Computed values

crystal  space group  method  remark  result  experiment
La2B4O9  P-1  r²SCAN  -  incompressibility 142 GPa  -
NbSbO5  C2/c  AFQMC on cohesion (with the RPA's size correction)  -  E_coh (AFQMC) 5.467 eV atom⁻¹; proportion of the cohesion energy arising from correlation effects 47 %  -
Bi2SrO6  P-31m  G0W0 with spin-orbit coupling  -  calculated VBM–CBM gap 3.1 eV  band gap 1.93 eV (PbSb2O6 type)
FeMg3O4  Pm-3m  r²SCAN+U  -  volume per atom 10 Å³/atom  -
MgSiO3 perovskite  -  HSE  -  calculated VBM–CBM gap 8.0 eV  MgSiO3 (enstatite, Pbca): band gap 8.8 eV (300 K, normal-incidence specular reflectance)
tetragonal ScKRb2F6(101)  -  r²SCAN  perhaps lowered by a distortion  surface energy γ 0.4 J/m^2  -
Ti2MnZnO6  R-3  r²SCAN+U  -  enthalpy of formation -2.8 eV atom⁻¹  -
D022 TaNi3  I4/mmm  the RPA on a reaction (on r²SCAN's orbitals)  -  exothermicity of N2 uptake (RPA) 2.55 eV per molecule  -
Pt4V  I4/m  r²SCAN  -  shear modulus μ 98 GPa; elastic modulus (E) 258 GPa  -
Al2Bi5O12  C2/m  r²SCAN  -  theoretical density 8.57 g/cm3; formation energy with respect to competing phases 76 meV atom⁻¹; E_coh 4.44 eV atom⁻¹; DOS at the Fermi level 0.30 per eV per atom  -
Zr2Mg3O7  Cmcm  HSE  -  calculated VBM–CBM gap 4.6 eV  -
BaBePO4F  Cc  an optimally tuned hybrid (PBE-based)  -  optimally tuned αSR 35.7 %; ⟨r²⟩ − ⟨r⟩² of the Wannier function used for tuning 1.20 Å²  -